Relaxed structures from a DFT study of Cu on Al's site at the Al core of the 30° Shockley partial in AlAs (F-43m)

They can include metastable forms and reference structures, such as a clean host or a free molecule. Learned potentials proposed many of the starting structures, and made any amorphous part.

The defect in the dipole's cell (Al287As288Cu, charge +2), relaxed in r2SCAN:
576
Lattice="21.4726 -19.6914 0.9582 20.3661 19.6914 -0.876 0 0 16.0645" pbc="T T T"
As 12.51 9.411 -0.369
Al 14.843 10.231 -0.263
Al 28.769 10.236 -0.315
As 14.865 12.701 -0.263
As 17.217 6.147 -0.196
Al 19.541 6.957 -0.158
Al 26.494 6.96 -0.193
As 19.51 9.416 -0.191
As 26.463 9.411 -0.225
Al 21.831 10.227 -0.181
As 21.829 12.686 -0.166
Al 17.201 13.511 -0.186
Al 24.144 13.501 -0.189
As 21.95 2.859 -0.056
As 28.902 2.884 -0.079
Al 17.289 3.692 -0.119
Al 24.254 3.681 -0.063
As 24.188 6.136 -0.147
As 17.26 15.975 -0.122
As 24.164 15.959 -0.126
Al 19.599 16.806 -0.086
As 12.997 -0.458 0.129
As 19.777 -0.409 0.072
Al 15.244 0.419 0.051
Al 22.087 0.405 0.074
As 17.597 -3.679 0.206
As 24.595 -3.686 0.233
Al 19.908 -2.864 0.182
As 26.819 -0.411 0.167
Al 29.129 0.451 0.245
Al 13.017 -2.92 0.278
Al 26.918 -2.873 0.291
As 29.328 -6.974 0.406
As 31.659 -3.639 0.441
Al 10.743 -6.303 0.456
Al 31.652 -6.124 0.501
As 10.778 -3.893 0.461
As 8.402 -7.015 0.583
Al 6.099 -2.903 0.694
Al 34.001 -2.804 0.665
As 33.975 -0.312 0.722
As 6.142 -0.43 0.833
Al 3.902 0.443 0.929
As 41.254 -0.42 1.015
Al 38.961 0.425 1.05
As 4.234 2.884 1.183
Al 6.597 3.681 1.261
Al 34.563 3.83 1.435
As 6.652 6.141 1.37
As 34.611 6.26 1.487
Al 8.999 6.923 1.559
Al 11.344 10.247 1.619
As 9.593 -0.613 1.747
As 11.443 2.818 1.667
As 13.708 6.138 1.717
Al 29.944 7.039 1.686
As 29.936 9.475 1.684
As 32.317 3.029 1.768
Al 13.767 3.678 1.795
As 27.66 6.159 1.812
Al 16.037 6.958 1.797
As 16.018 9.421 1.758
As 22.991 9.409 1.827
Al 18.347 10.233 1.813
Al 25.304 10.225 1.792
As 18.358 12.695 1.825
As 25.296 12.679 1.806
As 18.464 2.867 1.914
Al 20.779 3.682 1.938
Al 27.706 3.705 1.902
As 20.709 6.139 1.861
Al 23.024 6.953 1.859
Al 20.684 13.51 1.85
As 20.732 15.972 1.916
Al 23.055 16.803 1.909
As 25.417 2.862 1.954
Al 21.091 -15.977 2.132
As 16.317 -0.408 2.114
As 23.259 -0.42 2.095
Al 11.786 0.404 2.055
Al 18.622 0.415 2.08
Al 25.553 0.41 2.101
As 18.776 -16.809 2.155
As 21.148 -13.519 2.226
Al 23.472 -12.704 2.243
As 21.084 -3.685 2.199
Al 16.443 -2.864 2.217
Al 23.398 -2.875 2.218
Cu 32.324 0.725 2.154
Al 16.553 -12.65 2.281
As 16.543 -10.204 2.318
As 23.492 -10.243 2.281
Al 18.857 -9.401 2.277
Al 25.819 -9.435 2.332
As 25.812 -6.971 2.315
As 18.828 -6.948 2.268
Al 14.184 -6.154 2.345
Al 21.144 -6.14 2.259
As 14.143 -3.697 2.306
As 28.112 -3.69 2.325
As 30.303 -0.401 2.35
Al 28.139 -6.158 2.392
Al 9.562 -3.014 2.387
Al 30.441 -2.856 2.42
As 30.492 -10.289 2.479
Al 11.893 -9.431 2.458
As 11.881 -6.988 2.489
As 32.83 -6.962 2.529
Al 7.239 -6.207 2.605
Al 35.158 -6.13 2.67
As 7.251 -3.757 2.654
As 35.191 -3.642 2.691
Al 7.492 0.412 2.723
Al 37.551 -2.86 2.821
As 2.828 -0.424 2.945
Al 35.336 0.507 2.876
As 37.648 -0.387 2.96
Al 0.54 0.423 2.98
As 7.818 2.82 3.257
As 35.686 2.908 3.375
Al 33.431 7.027 3.517
Al 10.19 3.586 3.608
As 10.182 6.07 3.597
As 12.511 9.411 3.649
Al 31.107 3.885 3.684
As 31.097 6.301 3.691
Al 12.512 6.933 3.703
Al 14.839 10.247 3.745
Al 28.776 10.255 3.712
As 14.851 12.726 3.735
As 14.95 2.86 3.844
As 17.213 6.14 3.822
Al 26.496 6.972 3.82
As 19.512 9.415 3.826
As 26.47 9.424 3.794
Al 21.834 10.23 3.837
Al 17.189 13.527 3.82
Al 24.161 13.511 3.829
As 28.869 2.884 3.905
Al 17.28 3.68 3.903
As 24.192 6.14 3.872
Al 19.538 6.955 3.861
As 21.841 12.692 3.851
As 17.232 15.995 3.872
As 24.211 15.975 3.891
Al 19.572 16.811 3.921
As 21.952 2.861 3.962
Al 24.253 3.685 3.951
As 22.225 -16.81 4.135
As 19.808 -0.413 4.088
Al 15.092 0.412 4.089
Al 22.105 0.409 4.094
Al 17.63 -15.965 4.171
Al 24.557 -15.984 4.158
Al 19.994 -12.692 4.241
As 17.612 -3.687 4.222
As 24.572 -3.703 4.248
Al 19.919 -2.868 4.2
As 12.753 -0.424 4.192
As 26.656 -0.438 4.152
Al 28.911 0.416 4.165
As 17.676 -13.508 4.271
As 24.625 -13.525 4.254
Al 26.959 -12.717 4.327
As 20.004 -10.234 4.282
Al 15.379 -9.41 4.339
Al 22.325 -9.423 4.286
As 15.357 -6.961 4.337
As 22.305 -6.965 4.276
Al 24.628 -6.161 4.309
Al 17.666 -6.142 4.279
Al 12.959 -2.877 4.299
Al 26.89 -2.89 4.296
As 26.99 -10.252 4.353
As 13.071 -10.231 4.431
As 29.332 -6.97 4.421
As 31.685 -3.652 4.447
Al 29.324 -9.447 4.463
Al 10.688 -6.138 4.483
Al 31.661 -6.136 4.517
As 10.645 -3.651 4.493
As 8.394 -6.987 4.606
Al 6.171 -2.903 4.709
Al 34.033 -2.857 4.712
As 6.424 -0.436 4.803
As 34.236 -0.381 4.911
Al 4.081 0.411 4.919
Al 32.048 0.674 4.861
As 41.148 -0.412 5.012
Al 38.846 0.436 5.017
As 4.264 2.867 5.192
Al 6.614 3.671 5.261
Al 34.548 3.773 5.397
As 6.661 6.135 5.375
As 34.582 6.212 5.499
As 32.248 2.981 5.632
Al 9.003 6.924 5.569
Al 11.344 10.246 5.637
As 11.401 2.789 5.708
As 13.697 6.121 5.738
Al 29.942 7.035 5.72
As 29.937 9.471 5.713
Al 13.745 3.655 5.822
As 27.656 6.163 5.83
Al 16.029 6.954 5.81
As 16.011 9.422 5.765
As 22.991 9.407 5.845
Al 18.341 10.236 5.824
Al 25.304 10.22 5.812
As 18.351 12.703 5.829
As 25.291 12.672 5.829
As 18.47 2.866 5.93
Al 27.697 3.711 5.889
As 20.711 6.137 5.878
Al 23.026 6.951 5.877
Al 20.68 13.516 5.858
As 20.727 15.98 5.915
Al 23.052 16.811 5.906
As 25.413 2.861 5.974
Al 20.784 3.682 5.957
Al 21.068 -15.979 6.146
As 16.335 -0.416 6.071
As 23.247 -0.423 6.137
As 30.239 -0.38 6.144
Al 18.633 0.414 6.07
Al 25.538 0.409 6.148
As 18.743 -16.808 6.166
As 21.138 -13.52 6.241
As 21.081 -3.689 6.224
Al 16.443 -2.87 6.218
Al 23.395 -2.879 6.24
Al 16.532 -12.676 6.293
Al 23.463 -12.7 6.26
As 16.53 -10.225 6.339
As 23.489 -10.24 6.297
Al 18.847 -9.413 6.295
As 18.821 -6.957 6.29
As 25.813 -6.969 6.33
Al 14.187 -6.161 6.345
Al 21.139 -6.147 6.279
As 14.144 -3.707 6.285
As 28.111 -3.688 6.33
Al 11.663 0.391 6.275
Al 11.893 -9.44 6.441
Al 25.818 -9.434 6.35
As 11.883 -6.998 6.437
Al 28.142 -6.158 6.406
Al 30.433 -2.844 6.374
As 30.494 -10.289 6.493
As 32.833 -6.965 6.55
Al 7.236 -6.22 6.642
Al 9.537 -3.011 6.627
Al 35.167 -6.151 6.7
As 7.231 -3.774 6.712
As 35.208 -3.67 6.742
Al 37.564 -2.872 6.85
As 2.829 -0.411 6.883
Al 0.523 0.425 6.936
Al 7.366 0.437 6.943
As 37.697 -0.402 7.024
Al 35.42 0.496 7.001
As 9.541 -0.606 7.248
As 7.781 2.855 7.293
As 35.65 2.917 7.39
Al 33.433 7.022 7.532
Al 10.167 3.605 7.637
As 10.173 6.083 7.615
Al 31.104 3.758 7.682
As 31.128 6.199 7.689
Al 12.508 6.936 7.72
As 12.511 9.413 7.666
Al 28.772 10.229 7.742
As 17.217 6.149 7.834
Al 26.495 6.958 7.845
As 19.509 9.418 7.838
As 26.465 9.409 7.816
Al 14.843 10.238 7.763
As 14.861 12.712 7.76
Al 17.197 13.521 7.839
Al 24.143 13.501 7.844
As 14.972 2.861 7.858
As 28.852 2.893 7.915
Al 17.291 3.692 7.915
As 24.19 6.134 7.894
Al 19.541 6.959 7.875
Al 21.83 10.229 7.852
As 21.827 12.688 7.863
As 17.251 15.989 7.896
As 24.162 15.96 7.904
Al 19.592 16.813 7.939
As 21.953 2.858 7.984
Al 24.257 3.681 7.976
As 22.219 -16.811 8.138
As 19.776 -0.411 8.116
Al 15.245 0.419 8.087
Al 22.086 0.404 8.128
Al 29.037 0.46 8.118
Al 17.611 -15.966 8.187
Al 24.557 -15.987 8.159
As 17.595 -3.684 8.24
Al 19.906 -2.867 8.219
As 12.998 -0.458 8.164
As 26.763 -0.425 8.155
As 17.668 -13.512 8.286
As 24.625 -13.528 8.26
Al 19.989 -12.694 8.257
Al 26.963 -12.727 8.337
As 20.004 -10.236 8.298
Al 22.326 -9.422 8.303
As 22.312 -6.963 8.292
Al 24.635 -6.155 8.325
Al 17.654 -6.141 8.296
As 24.589 -3.693 8.263
Al 13.017 -2.921 8.313
Al 26.911 -2.884 8.311
As 26.992 -10.258 8.367
As 13.05 -10.222 8.447
Al 15.367 -9.413 8.356
As 15.34 -6.959 8.356
As 29.333 -6.968 8.436
As 31.674 -3.621 8.441
Al 29.325 -9.448 8.479
Al 10.743 -6.306 8.494
Al 31.659 -6.12 8.526
As 10.779 -3.895 8.498
As 8.403 -7.021 8.63
Al 6.097 -2.902 8.726
Al 34.038 -2.889 8.763
As 6.137 -0.429 8.859
As 34.298 -0.413 9.014
As 41.216 -0.411 9.031
Al 3.896 0.444 8.95
Al 38.913 0.431 9.054
As 4.232 2.884 9.213
Al 6.595 3.681 9.292
As 6.652 6.142 9.402
Al 34.591 3.787 9.452
As 34.592 6.22 9.519
Al 32.26 0.651 9.631
Al 8.998 6.924 9.591
As 11.442 2.818 9.699
As 32.275 3.029 9.718
Al 29.976 6.967 9.737
As 29.952 9.418 9.727
Al 11.341 10.25 9.652
As 9.59 -0.613 9.779
Al 13.766 3.678 9.828
As 13.707 6.137 9.75
Al 16.037 6.958 9.826
As 16.016 9.421 9.784
Al 18.345 10.234 9.84
Al 25.303 10.222 9.829
As 18.355 12.697 9.849
As 25.293 12.678 9.839
As 18.467 2.867 9.949
Al 27.716 3.701 9.938
As 20.709 6.139 9.895
As 27.671 6.149 9.851
Al 23.024 6.953 9.896
As 22.989 9.409 9.861
Al 20.681 13.514 9.878
As 20.729 15.976 9.94
Al 23.052 16.806 9.936
As 25.432 2.854 9.994
Al 20.783 3.683 9.977
As 23.297 -0.418 10.142
Al 11.783 0.403 10.088
Al 18.624 0.414 10.121
As 18.74 -16.806 10.179
Al 21.069 -15.98 10.157
As 21.089 -3.685 10.233
As 16.318 -0.411 10.151
As 30.204 -0.415 10.199
Al 25.606 0.404 10.159
As 21.139 -13.521 10.255
Al 16.541 -12.671 10.313
Al 23.466 -12.706 10.274
As 23.49 -10.244 10.312
Al 18.85 -9.41 10.309
As 18.825 -6.955 10.301
As 25.815 -6.969 10.346
Al 21.143 -6.143 10.292
As 14.143 -3.704 10.34
Al 16.442 -2.868 10.251
Al 23.405 -2.875 10.254
As 16.533 -10.223 10.35
Al 25.819 -9.435 10.364
Al 14.182 -6.162 10.378
Al 28.144 -6.16 10.424
As 28.117 -3.689 10.352
Al 9.559 -3.013 10.42
Al 30.451 -2.883 10.418
As 30.492 -10.287 10.511
Al 11.896 -9.451 10.493
As 11.881 -7.005 10.523
As 32.83 -6.956 10.564
Al 7.237 -6.207 10.642
Al 35.172 -6.168 10.725
As 7.248 -3.756 10.688
As 35.221 -3.693 10.776
Al 7.487 0.414 10.752
Al 37.575 -2.882 10.872
As 2.825 -0.421 10.965
Al 0.536 0.427 10.994
As 37.75 -0.413 11.052
Al 35.486 0.487 11.08
As 7.816 2.821 11.287
As 35.67 2.918 11.442
Al 10.188 3.585 11.639
As 10.18 6.069 11.628
Al 33.447 6.994 11.568
As 31.144 6.168 11.74
Al 12.509 6.932 11.735
As 12.509 9.41 11.681
Al 28.783 10.236 11.739
Al 31.143 3.722 11.825
As 26.473 9.415 11.827
Al 14.843 10.228 11.782
As 14.863 12.696 11.783
As 14.948 2.858 11.876
Al 17.278 3.681 11.934
As 17.21 6.14 11.853
As 24.198 6.136 11.906
Al 19.535 6.956 11.891
Al 26.504 6.961 11.862
As 19.509 9.417 11.855
Al 21.83 10.233 11.868
As 21.837 12.695 11.88
Al 17.197 13.508 11.858
Al 24.156 13.513 11.859
As 17.252 15.973 11.916
As 24.207 15.978 11.92
As 21.965 2.86 11.997
As 28.877 2.877 11.96
Al 24.27 3.681 11.994
Al 19.587 16.804 11.959
As 19.826 -0.411 12.123
Al 15.088 0.411 12.121
Al 22.13 0.408 12.136
As 22.216 -16.807 12.156
Al 17.625 -15.963 12.215
Al 24.551 -15.982 12.183
Al 19.923 -2.867 12.234
As 12.75 -0.427 12.223
As 26.8 -0.422 12.199
Al 29.091 0.452 12.236
As 17.674 -13.507 12.308
As 24.624 -13.524 12.283
Al 19.994 -12.69 12.274
As 20.005 -10.232 12.314
Al 22.327 -9.419 12.317
As 22.312 -6.959 12.307
Al 24.636 -6.152 12.341
Al 17.666 -6.145 12.311
As 17.615 -3.689 12.254
As 24.591 -3.69 12.28
Al 12.957 -2.881 12.331
Al 26.915 -2.883 12.336
Al 26.959 -12.715 12.358
As 26.991 -10.249 12.384
Al 15.378 -9.422 12.374
As 15.356 -6.971 12.369
As 13.071 -10.258 12.467
Al 29.326 -9.442 12.496
As 29.338 -6.962 12.454
Al 10.687 -6.144 12.512
Al 31.665 -6.112 12.549
As 10.643 -3.655 12.524
As 31.691 -3.613 12.485
As 8.396 -7.002 12.634
Al 6.167 -2.899 12.739
Al 34.069 -2.873 12.793
As 6.421 -0.433 12.832
Al 4.078 0.413 12.945
As 34.331 -0.409 13.05
As 41.212 -0.422 13.054
Al 38.933 0.433 13.08
As 4.261 2.869 13.219
Al 6.612 3.671 13.291
As 6.66 6.135 13.406
Al 34.595 3.775 13.524
As 34.601 6.214 13.559
Al 9.001 6.924 13.6
As 11.399 2.788 13.739
Al 29.966 6.996 13.749
As 29.946 9.441 13.731
Al 11.341 10.25 13.667
As 32.32 2.942 13.84
As 13.695 6.119 13.77
Al 16.028 6.948 13.845
As 16.013 9.413 13.805
Al 25.302 10.22 13.839
Al 13.743 3.654 13.852
As 20.709 6.139 13.907
As 27.671 6.147 13.867
Al 23.024 6.953 13.906
As 22.988 9.408 13.874
Al 18.342 10.229 13.859
As 18.356 12.693 13.869
As 25.289 12.673 13.857
Al 20.682 13.512 13.894
Al 23.057 16.81 13.942
As 18.469 2.867 13.959
As 25.438 2.855 14.014
Al 20.783 3.683 13.985
Al 27.727 3.695 13.977
As 20.733 15.974 13.954
As 16.335 -0.416 14.099
Al 18.633 0.414 14.096
As 18.755 -16.805 14.202
Al 21.076 -15.975 14.177
Al 16.442 -2.87 14.248
As 23.305 -0.415 14.167
Al 25.618 0.405 14.192
As 21.143 -13.517 14.272
Al 16.546 -12.67 14.338
Al 23.467 -12.697 14.291
As 23.491 -10.237 14.328
Al 18.853 -9.408 14.329
As 18.827 -6.952 14.323
Al 21.145 -6.14 14.311
As 14.143 -3.708 14.315
As 21.092 -3.682 14.255
Al 23.409 -2.872 14.273
As 30.288 -0.401 14.303
Al 11.66 0.39 14.305
Al 32.519 0.558 14.35
As 16.537 -10.22 14.375
Al 25.82 -9.431 14.382
As 25.815 -6.967 14.363
Al 14.186 -6.163 14.376
Al 28.143 -6.157 14.441
As 28.114 -3.688 14.371
As 30.492 -10.289 14.525
Al 11.894 -9.445 14.47
As 11.882 -7.002 14.465
Al 30.442 -2.87 14.459
As 32.829 -6.96 14.583
Al 7.233 -6.218 14.663
Al 35.172 -6.175 14.742
As 7.228 -3.772 14.739
Al 9.534 -3.01 14.656
As 35.227 -3.71 14.795
Al 37.583 -2.898 14.894
As 2.852 -0.414 14.922
Al 0.554 0.424 14.983
Al 7.363 0.438 14.976
As 37.829 -0.441 15.083
Al 35.582 0.439 15.092
As 9.539 -0.605 15.28
As 7.779 2.856 15.324
As 35.713 2.891 15.48
As 10.172 6.082 15.646
Al 33.433 7.046 15.579
Al 10.166 3.604 15.669
As 31.128 6.233 15.748
Al 12.507 6.935 15.751
As 14.971 2.861 15.888
Al 31.163 3.795 15.855
As 22.228 -16.81 16.17
Al 17.642 -15.96 16.238
Al 24.563 -15.986 16.191
As 17.688 -13.504 16.327
As 24.628 -13.527 16.292
Al 20.002 -12.687 16.292
As 20.012 -10.23 16.331
Al 22.332 -9.417 16.335
As 22.316 -6.958 16.324
Al 17.657 -6.135 16.327
Al 26.964 -12.727 16.369
As 26.99 -10.26 16.399
Al 15.371 -9.402 16.39
As 15.343 -6.95 16.387
Al 24.639 -6.149 16.358
As 13.053 -10.201 16.48
Al 29.323 -9.451 16.512
